DFT results

Task: estimate the HISS result for extra O atom at an interstitial site near the amorphous HfO$_{2}$/amorphous Al$_{2}$O$_{3}$ interface (1.9 Å deep in a-Al$_{2}$O$_{3}$ from interface 1, coordination 1 Al + 2 Hf (q = +2), 2 Al + 1 Hf (q = -2)) (remark: one site in one model; the defect moves or rebonds away from this site; not converged with the cell's size; its depth differs with its charge; the same calculation in HSE06 missed its lab check).
Answer: effective correlation energy U (charge -1) -1.30 eV

Q: What does r²SCAN give for an extra N atom in amorphous TaC (in one cell, at the highest saddle of the easiest endless path, with nearby atoms Ta 1.91, Ta 1.98, Ta 2.00 Å away) (remark: a learned potential made the glass)?
A: The Bader charge of N is -1.45 e, the rough partial volume of N is 17.5 Å³ and the largest displacement of a host atom (one of C) is 0.45 Å.

Q: What does ωB97M-V/C-PCM//B3LYP-D4 give for the aqueous cleavage of the Hf-N bond of HfF3-NHHf(OH)3 (a cluster model of the oxidised surface of a nitride of Hf) by OH⁻ (3 further explicit waters, etchant at 1 mol/L, hydrolysis) (remark: this method missed its lab check; includes the metal's uptake of water; the metal may hold too few waters; forms with a further bridge, which can be much lower, were left out)?
A: The Gibbs energy of the reactant complex relative to the separated reactants (25 °C) is -330.7 kJ/mol, the Gibbs energy of the transition state relative to the separated reactants (Hf-N breaks, 25 °C) is -228.8 kJ/mol and the Gibbs energy of the product complex relative to the separated reactants (25 °C) is -327.5 kJ/mol.

Q: What does r2SCAN on HSE06 geometries give for a $\mathrm{Au_{Si}}$-$\mathrm{Bi_{Si}}$ pair in Si (silicon) (charge -1, spin 1/2, about C1 symmetry, nucleus: Au with 3 Si at 2.35 to 2.38 Å and 1 Bi at 2.78 Å, part of the defect, 2.38 Å from the atom with the most spin) (remark: transition-metal guests' couplings missed their lab check; the orbital term is left out, and may be large)?
A: The isotropic ¹⁹⁷Au hyperfine coupling a is -43.2 MHz and the axial ¹⁹⁷Au hyperfine coupling b (A∥ = a + 2b) is 18.9 MHz.

Task: estimate the r2SCAN+rVV10 result for the etch step (*O)SiF3 + HF(g) + NH3(g) → *OH + NH3(g) + SiF4(g) (HF breaking the last Si-O back bond, with NH3 as the proton's relay; once the site has reacted with 2 HF) on amorphous SiO$_{2}$ with an OH coverage of 4.1 nm⁻² (Si site with initial d(Si–F) = 1.57, 1.57, 1.57 Å and d(Si–O) = 1.59 Å, 1.45 nm² supercell) (remark: not checked against measurements; a proton is already shared or passed in the adsorbed state; a structure isn't fully relaxed; one patch of a glass that a learned potential made; one site of one small amorphous model; the surface is metastable, as it has a lower form).
Answer: co-adsorption energy of both molecules before reaction (negative if bound) -1.82 eV

Task: estimate the ωB97X-D3(BJ) result for the transition state of the gas-phase protolysis TaI5 + (CH3)2NNH2 → Ta(CH3N(CH3)NH)I4 + HI (singlet path, step 1 of 2).
Answer: H-I distance (bond that the reaction forms) 2.13 Å and H-I Mayer bond order (bond that the reaction forms) 0.44

Task: estimate the r²SCAN result for Mo diffusion along the Σ7 (21-30)[0001] symmetric tilt grain boundary in hcp Ru (remark: this method missed its lab check).
Answer: energy of the substitutional Mo above the most stable state of Mo there 0.00 eV, energy of the pair of substitutional Mo and a vacancy on Ru sites above the most stable state of Mo there 1.23 eV and energy of the Mo interstitial or interstitialcy above the most stable state of Mo there 1.28 eV

Q: What does rev-vdW-DF2 give for MeCp-precovered Ir(211) (1.6 ligands/nm²) with adsorbed N$_{2}$H$_{4}$ (supercell area of 1.82 nm²) (remark: this method missed its lab check on clean surfaces)?
A: The adsorption energy (negative if bound) is -1.65 eV.

Q: What does PBEsol ΔSCF on r2SCAN geometries give for an O atom (bonded to 1 Al at 1.84 Å and 2 Hf at 2.07 to 2.19 Å; bonded to the added Al; 2.2 Å into the monoclinic HfO2(010) from the electrode's outer plane) at Al on Ti's site (0.4 Å outside the electrode's outer plane) in a stack of MIM structure with a monoclinic HfO$_{2}$(010) dielectric and TiN(001) electrodes (remark: atoms' shifts narrowly missed their lab check; one small model of the interface; the stack has a lower, rebuilt form; the oxide's binding energies are probably too high)?
A: The core-level O 1s binding energy (from the Fermi level, calibrated to one measured line) is 530.72 eV.

Q: What does r²SCAN give for diffusion of interstitial C in hafnon (hafnium orthosilicate) (path: the lowest for long-range travel along one line, charge +4) (remark: a rival form or path lies close; not checked against measurements)?
A: The lowest principal value of the saddle's elastic dipole less the ground state's orientation average (positive if it expands the crystal) is -12.3 eV, the middle principal value of the saddle's elastic dipole less the ground state's orientation average (positive if it expands the crystal) is 5.3 eV and the highest principal value of the saddle's elastic dipole less the ground state's orientation average (positive if it expands the crystal) is 10.6 eV.

Task: estimate the B3LYP-D4/C-PCM with no outer waters result for [Cd(C$_{5}$H$_{7}$O$_{2}$)(OH)(H$_{2}$O)$_{2}$] in water (distorted trigonal bipyramidal, singlet, ligand bound by 2 carbonyl O; ligand, in any protonation state: acetylacetonate).
Answer: O-H bond length of the most positive H 0.971 Å, zero-point energy 445.5 kJ/mol and coordination number of Cd 5

Task: estimate the rev-vdW-DF2 result for the CH$_{3}$C(CH)NH$_{2}$* → CH$_{2}$C(CH)NH$_{2}$* + H* step on a θ-CuAl$_{2}$(101) slab with mixed Al/Cu termination.
Answer: C-H distance in the transition state (breaking bond) 1.85 Å, magnitude of the transition state's imaginary frequency (rigid slab) 573 cm-1, net Bader charge on the adsorbate in the transition state -1.48 e and zero-point correction to the forward barrier -0.18 eV

Q: What does transition-state theory on r2SCAN+rVV10 give for the reaction Si-O + NH3 → Si-NH2 + H-O of one molecule with one Si-O bond in amorphous SiOₓ with x = 1.5 (modelled as Si44O66) (at one 1.64 Å bond picked for a low transition state, with the attacked Si bonded to 3 O and 1 Si, and the leaving O to 2 Si at an angle of 141° to the bond) (remark: not checked against measurements; the glass is a bond-switching model; no tunnelling or back reaction)?
A: The log10 of the prefactor in s⁻¹ (including the zero-point term, 900 °C) is 13.4.

Q: What does rev-vdW-DF2 give for substitutional F at the S site in a freestanding 2H-WS$_{2}$ monolayer under a tensile biaxial strain of 2% (remark: such values missed their lab check)?
A: The transition level above valence band (+1/0) is 0.69 eV, the transition level below conduction band (+1/0) is 0.76 eV, the transition level relative to the vacuum level (+1/0) is -5.17 eV, the transition level above valence band (0/-1) is 1.66 eV, the transition level below conduction band (0/-1) is -0.21 eV and the transition level relative to the vacuum level (0/-1) is -4.20 eV.

Q: What does PBEsol ΔSCF on r2SCAN geometries give for C on O's site next to In on Hf's site in monoclinic HfO2 [P21/c] (charge +3, on the O site with 3 Hf at 2.04 to 2.14 Å, atom: In with 4 O at 2.03 to 2.36 Å and 1 C at 2.15 Å, part of the defect) (remark: such values missed their lab check, which had only other elements)?
A: The core-level In 3d binding-energy shift (relative to In on Hf's site at charge -1) is 0.92 eV.

Q: What does HISS + transition-state theory with a kT/h prefactor give for an S vacancy near the interface of amorphous HfO2 on monolayer MoS2 (1.5 Å into the monolayer MoS2 from interface 2, total charge 0, reaction: the S vacancy + H2 → 2 H on its cations) (remark: one path at one site in one model; a lower spin state wasn't relaxed; not checked against measurements)?
A: The log10 of the zero-point-corrected forward rate per second (at 125 °C) is 7.6, the log10 of the zero-point-corrected forward rate per second (at 400 °C) is 10.0, the log10 of the zero-point-corrected reverse rate per second (at 125 °C) is 1.5 and the log10 of the zero-point-corrected reverse rate per second (at 400 °C) is 6.4.

Q: What does r²SCAN give for bulk ZnSe (F-43m) in which 3.12% of the selenium sites are occupied by chlorine (impurity density 6.9×10²⁰ cm⁻³) (periodic charge-neutral doping, pristine r2SCAN lattice constants) (remark: not checked against measurements; rough, as the carriers share unlike valleys)?
A: The mean linear lattice strain if the cell were freed is 0.304 %, the linear lattice strain per dopant density is 4.43 Å³ and the theoretical change in the band gap from the dopants' lattice strain alone is -0.039 eV.

Task: estimate the r²SCAN result for diffusion of interstitial Mg in Ni$_{2}$Si (dinickel silicide) [#62] (lattice parameters b < a < c).
Answer: Bader charge of Mg (at the transition state) 1.59 e, magnetic moment of Mg (at the transition state) 0 μB, relaxation volume (at the transition state) 25.0 Å³, shortest Mg-Ni distance (at the transition state) 2.21 Å and shortest Mg-Si distance (at the transition state) 2.36 Å

Q: What does r2SCAN+rVV10//rev-vdW-DF2 give for solid Os(C7H10)(C6H6) (C7H10 has SMILES CC1=CCCC=C1) (hypothetical molecular crystal, packing as in the Ru analogue, space group P212121, 4 formula units per primitive cell) (remark: the same calculation in rev-vdW-DF2 missed its lab check on differences between like compounds)?
A: The sublimation enthalpy at 298 K is 102.4 kJ/mol.

Task: estimate the HSE result for N on O's site with added H near the interface of amorphous SiO2 on β-Ga2O3(-201) (3.1 Å into the β-Ga2O3 from interface 1) (remark: one site in one model; a metastable level; the passivant doesn't stay bonded at the defect; this method missed its lab check).
Answer: transition level above valence band of β-Ga2O3 (+2/+1) 1.18 eV and transition level above valence band of β-Ga2O3 (+1/0) 1.07 eV

Task: estimate the RPBE//rev-vdW-DF2 result for the dissociation of adsorbed SiHI$_{2}$ into adsorbed SiI$_{2}$ and H on the Cl-covered, Si-terminated Mo$_{3}$Si(110) surface (4.4 Cl nm⁻²) (supercell area of 1.35 nm²) (remark: the clean surface's value is doubtful).
Answer: energy of the transition state less that on the clean surface, both relative to the gas -0.11 eV

Q: What does HSE06 on r2SCAN+rVV10 geometries give for Ba-doped tetragonal (P42/nmc) Hf$_{0.25}$Zr$_{0.75}$O$_{2}$ with Ba on 3.12% of cation sites and compensating vacancies on 1.56% of O sites (zero external stress, random alloy modelled by one Zr$_{24}$Hf$_{7}$BaO$_{63}$ SQS) (remark: not checked against measurements)?
A: The highest filled level relative to the polar Pca21 phase's (aligned at the anions) is -0.04 eV and the lowest empty level relative to the polar Pca21 phase's (aligned at the anions) is 0.24 eV.

Q: What does LAK on r2SCAN geometries give for an O atom (neighbours In at 2.11 Å (which has 5 O), In at 2.12 Å (6 O), In at 2.13 Å (3 O); 2.67 Å from the defect) at an O vacancy holding one H (charge -1; as H on metal; the missing O was bonded to 2 In and 2 Zn; nearest metals Zn at 2.1 Å, In at 2.2 Å, In at 2.3 Å, Zn at 2.8 Å and Zn at 3.0 Å) in amorphous In-Zn oxide (In:Zn = 1:3) (remark: such values missed their lab check; a learned potential made the glass; it may ionize in a larger cell; metals trap two of the electrons, and in HSE06 such forms are almost never as stable as charge +1)?
A: The quadrupole coupling C_Q of ¹⁷O is 4.38 MHz and the field-gradient asymmetry η is 0.62.

Q: What does RPBE//rev-vdW-DF2 give for NiI$_{2}$ adsorbate on Ni$_{2}$Al$_{3}$(10$\bar{1}$1), Al-terminated (remark: the same calculation in rev-vdW-DF2 missed its lab check)?
A: The adsorption energy (negative if bound) is -4.52 eV and the formation energy (against Ni(s), HI(g) and H2(g)) is -4.12 eV.